Calculated properties

Ni2Al3 (P63/mmc), at 6 GPa; DFT-r2SCAN; lattice constant a: 3.858 Å; lattice constant c: 10.78 Å; density: 4.740 g/cm³; mean distance to the nearest neighbour: 2.351 Å; mean distance from the Ni site to its 8 nearest neighbours: 2.400 Å [observed: Ni2Al3 (hexagonal, P-3m1) at ambient pressure: density = 4.76 g/cm³]
monoclinic intermetallic LaY2Co4Ga2 (C2/m); GAM; calculated band gap: 0.0 eV
monoclinic ReSnTeS2Se (Cm), +3% biaxial strain parallel to (010); HISS; calculated band gap: 0.0 eV
tetragonal intermetallic Cd5Sn3 (P4/mmm); DFT-r2SCAN; volume: 24 Å³/atom